DFT results

We ran optB88-vdW//rev-vdW-DF2 on AlF2I adsorbed on Al-terminated Al3Ta(110) (remark: the same calculation in rev-vdW-DF2 missed its lab check on binding energies) and found that its G_ads (harmonic), 10 Pa, 200 °C is -1.17 eV, its G_ads (harmonic), 10 Pa, 300 °C is -0.89 eV and its G_ads (harmonic), 10 Pa, 400 °C is -0.62 eV. When CH3OH adsorbate on RuAl(100), Al-terminated is calculated with optB88-vdW//rev-vdW-DF2 (remark: the same calculation in rev-vdW-DF2 missed its lab check on binding energies), the G_ads (harmonic), 10 Pa, 200 °C is 0.40 eV, the G_ads (harmonic), 10 Pa, 300 °C is 0.63 eV and the G_ads (harmonic), 10 Pa, 400 °C is 0.87 eV. We ran optB88-vdW//rev-vdW-DF2 on SiHBr3 adsorbate on NbSi2(10-12), Si-terminated (remark: the same calculation in rev-vdW-DF2 missed its lab check on binding energies; some starts fell apart, so it may be short-lived) and found that its G_ads (harmonic), 10 Pa, 200 °C is 0.70 eV, its G_ads (harmonic), 10 Pa, 300 °C is 0.96 eV and its G_ads (harmonic), 10 Pa, 400 °C is 1.21 eV. When Ti(N(CH3)2)4/Al3Ti(110) (Al-terminated) is calculated with rev-vdW-DF2 (remark: this method missed its lab check on binding energies), the G_ads (harmonic), 10 Pa, 200 °C is 0.38 eV, the G_ads (harmonic), 10 Pa, 300 °C is 0.77 eV and the G_ads (harmonic), 10 Pa, 400 °C is 1.15 eV. We ran RPBE//rev-vdW-DF2 on CH3NCH2 adsorbed on Si-terminated Mo3Si(110) (remark: the same calculation in rev-vdW-DF2 missed its lab check on binding energies) and found that its G_ads (harmonic), 10 Pa, 200 °C is 0.71 eV, its G_ads (harmonic), 10 Pa, 300 °C is 0.99 eV and its G_ads (harmonic), 10 Pa, 400 °C is 1.27 eV. When SiCl3N(CH3)2/RhSi(011) (MnP-type, Si-terminated, axes b < a < c) is calculated with rev-vdW-DF2 (remark: this method missed its lab check on binding energies), the G_ads (harmonic), 10 Pa, 200 °C is 0.45 eV, the G_ads (harmonic), 10 Pa, 300 °C is 0.74 eV and the G_ads (harmonic), 10 Pa, 400 °C is 1.03 eV. When CH3OH adsorbate on TaSi2(10-12), Si-terminated is calculated with r²SCAN+rVV10//rev-vdW-DF2 (remark: the same calculation in rev-vdW-DF2 missed its lab check on binding energies), the G_ads (harmonic), 10 Pa, 200 °C is 0.54 eV, the G_ads (harmonic), 10 Pa, 300 °C is 0.78 eV and the G_ads (harmonic), 10 Pa, 400 °C is 1.02 eV. When BH2N(C(CH3)(NCH3))(CH3)/Ru(0001) is calculated with RPBE//rev-vdW-DF2 (remark: the same calculation in rev-vdW-DF2 missed its lab check on binding energies), the G_ads (harmonic), 10 Pa, 200 °C is 0.24 eV, the G_ads (harmonic), 10 Pa, 300 °C is 0.58 eV and the G_ads (harmonic), 10 Pa, 400 °C is 0.92 eV. We ran rev-vdW-DF2 on TiI3 adsorbed on Si-terminated TiSi2(111) (Strukturbericht C54) (remark: this method missed its lab check on binding energies) and found that its G_ads (harmonic), 10 Pa, 200 °C is -1.52 eV, its G_ads (harmonic), 10 Pa, 300 °C is -1.24 eV and its G_ads (harmonic), 10 Pa, 400 °C is -0.97 eV. When CO2* on Si-terminated PtSi(011) (setting with b < a < c) is calculated with r²SCAN+rVV10//rev-vdW-DF2 (remark: the same calculation in rev-vdW-DF2 missed its lab check on binding energies), the G_ads (harmonic), 10 Pa, 200 °C is 0.44 eV, the G_ads (harmonic), 10 Pa, 300 °C is 0.67 eV and the G_ads (harmonic), 10 Pa, 400 °C is 0.91 eV. We ran RPBE//rev-vdW-DF2 on the AlH2I adsorbate on the Al/Co-terminated CoAl(110) facet (remark: the same calculation in rev-vdW-DF2 missed its lab check on binding energies; some starts fell apart, so it may be short-lived) and found that its G_ads (harmonic), 10 Pa, 200 °C is -1.75 eV, its G_ads (harmonic), 10 Pa, 300 °C is -1.50 eV and its G_ads (harmonic), 10 Pa, 400 °C is -1.26 eV. We ran r²SCAN+rVV10//rev-vdW-DF2 on NH3/Mo(111) (remark: the same calculation in rev-vdW-DF2 missed its lab check on binding energies) and found that its G_ads (harmonic), 10 Pa, 200 °C is -0.11 eV, its G_ads (harmonic), 10 Pa, 300 °C is 0.10 eV and its G_ads (harmonic), 10 Pa, 400 °C is 0.31 eV. When SiO adsorbed on Al/Ir-terminated IrAl(110) is calculated with rev-vdW-DF2 (remark: this method missed its lab check on binding energies; a pose that displaces a surface atom is lower), the G_ads (harmonic), 10 Pa, 200 °C is -1.59 eV, the G_ads (harmonic), 10 Pa, 300 °C is -1.36 eV and the G_ads (harmonic), 10 Pa, 400 °C is -1.12 eV. When surface-bound CH3C(CH2)NH2 on (001)-oriented, Mo/N-terminated beta-phase Mo2N is calculated with r²SCAN+rVV10//rev-vdW-DF2 (remark: the same calculation in rev-vdW-DF2 missed its lab check on binding energies), the G_ads (harmonic), 10 Pa, 200 °C is -1.02 eV, the G_ads (harmonic), 10 Pa, 300 °C is -0.72 eV and the G_ads (harmonic), 10 Pa, 400 °C is -0.43 eV. When SiHI3(ads) on Si-terminated WSi2(112), tetragonal phase is calculated with r²SCAN+rVV10//rev-vdW-DF2 (remark: the same calculation in rev-vdW-DF2 missed its lab check on binding energies; a pose with a barely broken bond is lower; some starts fell apart, so it may be short-lived), the G_ads (harmonic), 10 Pa, 200 °C is 0.62 eV, the G_ads (harmonic), 10 Pa, 300 °C is 0.89 eV and the G_ads (harmonic), 10 Pa, 400 °C is 1.15 eV. We ran r²SCAN+rVV10//rev-vdW-DF2 on Hf(CH3)2Cp2 adsorbed on Hf/N-terminated HfN(100) (remark: the same calculation in rev-vdW-DF2 missed its lab check on binding energies; the program warned about an electronic state) and found that its G_ads (harmonic), 10 Pa, 200 °C is 0.02 eV, its G_ads (harmonic), 10 Pa, 300 °C is 0.29 eV and its G_ads (harmonic), 10 Pa, 400 °C is 0.56 eV. When Ir(C2H4)2(acac) adsorbed on Ir(211) (acac: acetylacetonate) is calculated with rev-vdW-DF2 (remark: this method missed its lab check on binding energies), the G_ads (harmonic), 10 Pa, 200 °C is -1.68 eV, the G_ads (harmonic), 10 Pa, 300 °C is -1.34 eV and the G_ads (harmonic), 10 Pa, 400 °C is -1.01 eV. When CH3NCH2 adsorbed on Mo/Si-terminated tetragonal MoSi2(110) is calculated with optB88-vdW//rev-vdW-DF2 (remark: the same calculation in rev-vdW-DF2 missed its lab check on binding energies), the G_ads (harmonic), 10 Pa, 200 °C is -0.70 eV, the G_ads (harmonic), 10 Pa, 300 °C is -0.41 eV and the G_ads (harmonic), 10 Pa, 400 °C is -0.13 eV. When CH2CCCCH2 adsorbed on Ru/Si-terminated CsCl-type RuSi(110) is calculated with rev-vdW-DF2 (remark: this method missed its lab check on binding energies), the G_ads (harmonic), 10 Pa, 200 °C is -1.00 eV, the G_ads (harmonic), 10 Pa, 300 °C is -0.69 eV and the G_ads (harmonic), 10 Pa, 400 °C is -0.38 eV. When CH3CH(CH3)NH2/Rh(111) is calculated with optB88-vdW//rev-vdW-DF2 (remark: the same calculation in rev-vdW-DF2 missed its lab check on binding energies), the G_ads (harmonic), 10 Pa, 200 °C is -0.20 eV, the G_ads (harmonic), 10 Pa, 300 °C is 0.06 eV and the G_ads (harmonic), 10 Pa, 400 °C is 0.31 eV. When CH3CHCH2 adsorbed on the Al-terminated (110) surface of γ-TiAl is calculated with optB88-vdW//rev-vdW-DF2 (remark: the same calculation in rev-vdW-DF2 missed its lab check on binding energies), the G_ads (harmonic), 10 Pa, 200 °C is 0.70 eV, the G_ads (harmonic), 10 Pa, 300 °C is 0.93 eV and the G_ads (harmonic), 10 Pa, 400 °C is 1.15 eV. We ran r²SCAN+rVV10//rev-vdW-DF2 on Ni(tmeda)Cl2 adsorbed on Ni-terminated δ-Ni2Si(100) (axes b < a < c) (tmeda: tetramethylethylenediamine) (remark: the same calculation in rev-vdW-DF2 missed its lab check on binding energies; may be bound too weakly, as this method favours another spin) and found that its G_ads (harmonic), 10 Pa, 200 °C is -0.92 eV, its G_ads (harmonic), 10 Pa, 300 °C is -0.65 eV and its G_ads (harmonic), 10 Pa, 400 °C is -0.37 eV. When AlH(CH3)I adsorbed on Al/Sc-terminated Al3Sc(111) is calculated with rev-vdW-DF2 (remark: this method missed its lab check on binding energies; some starts fell apart, so it may be short-lived), the G_ads (harmonic), 10 Pa, 200 °C is -0.59 eV, the G_ads (harmonic), 10 Pa, 300 °C is -0.32 eV and the G_ads (harmonic), 10 Pa, 400 °C is -0.06 eV. We ran r²SCAN+rVV10//rev-vdW-DF2 on WBr4/W(110) (remark: the same calculation in rev-vdW-DF2 missed its lab check on binding energies; some starts fell apart, so it may be short-lived) and found that its G_ads (harmonic), 10 Pa, 200 °C is -4.69 eV, its G_ads (harmonic), 10 Pa, 300 °C is -4.39 eV and its G_ads (harmonic), 10 Pa, 400 °C is -4.10 eV.